Simulation summary

AlGa (P3̄m1) (+3.6% (0001) biaxial strain) was studied in PBE (remark: doubtful), where its strain energy equals 13.08 meV atom⁻¹.
In2GaN3 (P-3m1) (+0.75% biaxial strain in the (10-10) plane) was studied in PET-OMAD-S (machine-learned potential), where its strain energy equals 1.232 meV atom⁻¹ and its mean biaxial stress (tension positive) equals 2.302 GPa.